With DFT (PBEsol), we obtain for tetragonal ZrO2 in P42/nmc with Ce on 6.25% of cation sites, dopants filling adjacent cation planes in sequence, normal to c of the polar phase (supercell of Zr30Ce2O64, σ_ij = 0 for all components) (remark: the same calculation in r2SCAN+rVV10 missed its lab check) a mean static dielectric constant at fixed strain of 50.0, a smallest principal component of the clamped static dielectric tensor of 21.0, an intermediate principal static κ at fixed strain of 62.9 and a maximum principal static dielectric constant, strain-clamped of 66.2.
With DFT (PBEsol), we obtain for Heusler ScAu2In (r2SCAN-optimized geometry) a ⟨v_F⟩ of 8.08 ×10⁵ m/s.
With PBE0-D3(BJ)//ωB97X-D3(BJ), we obtain for the gas-phase dissociative ionization e⁻ + MoCl3(NEt2) → MoCl3 + NEt2⁺ (rearranged) + 2 e⁻ (remark: not checked against measurements) a thermodynamic energy threshold E_thr at 0 K of 8.02 eV.
With r2SCAN+rVV10//rev-vdW-DF2, we obtain for the reaction CHC(O)CHC(C)O* + O* → CC(O)CHC(C)O* + OH* on the Mo(111) surface (remark: the same calculation in rev-vdW-DF2 missed its lab check) a barrier height from the separately adsorbed reactants of 1.23 eV.
With r2SCAN+rVV10, we obtain for zincblende AlN containing substitutional Zn (2.08 at.%, cation basis) and O (2.08 at.%, anion basis) (relaxed lattice parameters and positions (zero stress), one Al47ZnN47O SQS, no configurational averaging) an effective number of nearest neighbors of O of 3.4 and a mean bond distance of O to its bonded neighbours of 1.897 Å.
Calculations on one As-for-Si substitution 1.9 Å deep in PtSi(011) with Si termination (lattice constants ordered b < a < c) with r2SCAN+rVV10 on rescaled rev-vdW-DF2 geometries (remark: the same calculation in rev-vdW-DF2 missed its lab check on pure metals; metastable, as the impurity lies lower away from the site) yield a substitution energy E_sub with AsH3 gas minus 3/2 H2 as the As reservoir and solid Si as the Si reservoir of 0.48 eV and a segregation energy relative to the equivalent site 5.1 Å below the surface (negative if this site is favored) of -0.13 eV.
Calculations on anatase TiO2:Al,Mo (2 Al and 1 Mo at Ti sites, 8-formula-unit cell) (most stable configuration found, fully relaxed cell) with HSE06 on r2SCAN+rVV10 geometries (remark: the same calculation in r2SCAN+rVV10 missed its lab check; these methods wrongly put other TiO2 phases below rutile) yield a total-energy difference (this phase minus rutile) of -62.2 meV per formula unit.
With HSE06 on r2SCAN+rVV10 geometries, we obtain for rocksalt-structured GaN with 8.33% of its cation sites taken by Ca and 8.33% by Hf (relaxed lattice parameters and positions (zero stress), one Ga40Ca4Hf4N48 SQS, no configurational averaging) (remark: this method missed its lab check) a calculated energy band gap (counting any defect levels) of 2.67 eV.